DFT results

Task: estimate the BEEF-vdW on rescaled rev-vdW-DF2 geometries result for Ru_Co in CoSi₂(111) (Si-terminated, site depth 3.8 Å) (remark: the same calculation in rev-vdW-DF2 missed its lab check on pure metals; the thin clean slab is slightly more stable with its upper planes slid; a whole plane shifted sideways, so it may depend on the slab's size).
Answer: substitution energy (Ru taken from solid Ru, Co returned to ferromagnetic solid Co) 0.72 eV

Q: What does BEEF-vdW on rescaled rev-vdW-DF2 geometries give for a single W-for-Si substitution in the terminating Si plane of ZrSi₂(021) (axes c < a < b) (remark: the same calculation in rev-vdW-DF2 missed its lab check on pure metals)?
A: The substitution energy (W taken from solid W, Si returned to solid Si) is 3.38 eV and the segregation energy (from the like site 5.6 Å deep, negative if this site is favored) is 0.91 eV.

Task: estimate the RPBE on rescaled rev-vdW-DF2 geometries result for B in place of one Ni atom 2.1 Å below the Al/Ni-terminated NiAl(110) surface (B relaxes off the site) (remark: the same calculation in rev-vdW-DF2 missed its lab check on pure metals).
Answer: substitution energy (B taken from gaseous BH3 minus 3/2 H2, Ni returned to ferromagnetic solid Ni) 1.57 eV and segregation energy (from the like site 4.2 Å deep, negative if this site is favored) -0.38 eV

Q: What does RPBE on rescaled rev-vdW-DF2 geometries give for C in place of one Si atom 3.1 Å below the Ni-terminated δ-Ni2Si(100) surface (axes b < a < c) (remark: the same calculation in rev-vdW-DF2 missed its lab check on pure metals; the clean slab may be magnetic)?
A: The substitution energy (C taken from gaseous CH4 minus 2 H2, Si returned to solid Si) is 4.67 eV.

Q: What does BEEF-vdW on rescaled rev-vdW-DF2 geometries give for the NiSi(111) slab with one Rh atom substituted at the Ni site 4.0 Å below its Ni/Si-terminated surface (axes b < a < c) (remark: the same calculation in rev-vdW-DF2 missed its lab check on pure metals)?
A: The substitution energy (Rh taken from solid Rh, Ni returned to ferromagnetic solid Ni) is -0.46 eV.

Q: What does rev-vdW-DF2 give for Mo_Al in Al₃Ti(110) (Al termination, depth 5.4 Å) (remark: this method missed its lab check on pure metals)?
A: The substitution energy (Mo taken from solid Mo, Al returned to solid Al) is 1.28 eV.

Task: estimate the rev-vdW-DF2 result for substitutional F at a lattice site 0.7 Å below the stepped Rh(211) surface (F relaxes off the site) (remark: this method missed its lab check on pure metals; metastable, as the impurity lies lower away from the site).
Answer: substitution energy (F taken from gaseous HF minus ½ H2, Rh returned to solid Rh) 1.28 eV and segregation energy (from the like site 4.5 Å deep, negative if this site is favored) -2.39 eV

Task: estimate the RPBE on rescaled rev-vdW-DF2 geometries result for Sb-substituted θ-CuAl₂(001) (Al-terminated, one Al → Sb, site depth 2.3 Å) (remark: the same calculation in rev-vdW-DF2 missed its lab check on pure metals).
Answer: substitution energy (Sb taken from gaseous SbH3 minus 3/2 H2, Al returned to solid Al) -0.01 eV and segregation energy (from the like site 4.7 Å deep, negative if this site is favored) 0.06 eV